Calculated properties

HSE06 run on Cu2SiTe2Se [Cmc2_1] finished: calculated band gap = 1.01 eV
r²SCAN run on Pd2GaSb [P21/c] finished: density = 9.38 g/cm³, energy above competing phases = 33 meV/atom, cohesive energy = 3.91 eV/atom, states at Fermi level = 0.29 per eV per atom
r²SCAN run on TlAgS [Pnma] finished: calculated band gap = 0.66 eV
r²SCAN run on Li2CdTiO4 [I-4m2] finished: formation energy = -2.33 eV/atom